1. LaPdCu₂ (Cmcm): r2SCAN+rVV10 shear modulus 23 GPa, Young's modulus 65 GPa
2. NiAl2(P2S6)S2 (C2/m): r2SCAN+rVV10 shear modulus 21 GPa, Young's modulus 52 GPa
3. CsZr3F13 (P-3m1): r2SCAN shear modulus 22 GPa, Young's modulus 58 GPa
4. Ni₂VO₄ (I4₁/amd): r2SCAN+U shear modulus 65 GPa, Young's modulus 175 GPa
5. VNiRh₄Ga₂ (P4/mmm): PBEsol shear modulus 80 GPa, Young's modulus 215 GPa
6. PrH₃ (C2/m): r2SCAN shear modulus 41 GPa, Young's modulus 104 GPa
7. BeB₂CN₄ (I4̄2m): r2SCAN shear modulus 357 GPa, Young's modulus 807 GPa
8. BaSr₆Ta₄V₂O₂₁ (C2): r2SCAN shear modulus 74 GPa, Young's modulus 188 GPa
9. Ba₅Ti₄Ge(BO₃)₁₀ (C2/c): r2SCAN+rVV10 shear modulus 44 GPa, Young's modulus 116 GPa
10. Co2HfAl (Fm-3m): r2SCAN shear modulus 109 GPa, Young's modulus 267 GPa
11. ZnMoO₄ (P2/c): r2SCAN shear modulus 38 GPa, Young's modulus 104 GPa
12. Rb₁₂GaGe₄NbS₁₈ (Cm): r2SCAN+rVV10 shear modulus 8 GPa, Young's modulus 21 GPa
13. Cr₄Tc₂NiAl₂B₆ (Cmmm): r2SCAN shear modulus 158 GPa, Young's modulus 388 GPa
14. chalcopyrite ZnSnAs₂: r2SCAN+rVV10 shear modulus 36 GPa, Young's modulus 90 GPa [experiment: Young's modulus 98 GPa]
15. Ca₂MnCuZn₂Si₂ (Pmmn): r2SCAN shear modulus 39 GPa, Young's modulus 98 GPa
16. Bi₆IrO₁₂ (R3̄): r2SCAN shear modulus 26 GPa, Young's modulus 71 GPa
17. TaNbMn4Sn2 (P4/mmm): r2SCAN shear modulus 50 GPa, Young's modulus 131 GPa
18. SrGdMnCrO6 (P21): r2SCAN+U shear modulus 106 GPa, Young's modulus 267 GPa
19. Ti₄MnCo₃ (Im3̄m): r2SCAN shear modulus 92 GPa, Young's modulus 231 GPa
20. Zr₄C₃N (R3̄m): r2SCAN shear modulus 181 GPa, Young's modulus 432 GPa
21. TaMo2N3 (Pmn21), no spin: r2SCAN shear modulus 243 GPa, Young's modulus 591 GPa
22. Mn₃Ni₂₄Ge₅ (Pm3̄m): r2SCAN shear modulus 93 GPa, Young's modulus 242 GPa
23. orthorhombic ZnSnN₂ (Pna2₁): r2SCAN+rVV10 shear modulus 69 GPa, Young's modulus 181 GPa
24. Fe₁₇O₂₄ (Cm): r2SCAN+U shear modulus 66 GPa, Young's modulus 175 GPa
25. Mn₂BiAs (Pnma): r2SCAN shear modulus 29 GPa, Young's modulus 72 GPa
26. Bi₂Se₃ (P2₁/m): r2SCAN+rVV10 shear modulus 16 GPa, Young's modulus 41 GPa [experiment: Bi2Se3 (R-3m): Young's modulus 70 GPa (film, on c-plane sapphire, approximate, Berkovich nanoindentation)]
27. Y₂Cu₂O₅ (Pna2₁): r2SCAN+U shear modulus 54 GPa, Young's modulus 143 GPa
28. CuPdO₂ (Cmme): r2SCAN+U shear modulus 41 GPa, Young's modulus 113 GPa
29. BaCu₂O₃ (Pnma): r2SCAN+U shear modulus 24 GPa, Young's modulus 65 GPa
30. CrFeAs (P6̄2m): r2SCAN shear modulus 55 GPa, Young's modulus 134 GPa
31. AlPO₄ (I4̄): r2SCAN shear modulus 24 GPa, Young's modulus 52 GPa [experiment: AlPO4 (berlinite, P3121): shear modulus 33 GPa (single crystal, 298 K, isotropic average)]
32. V₉Os₃Ir₂B₂₂ (P6̄m2): r2SCAN shear modulus 211 GPa, Young's modulus 513 GPa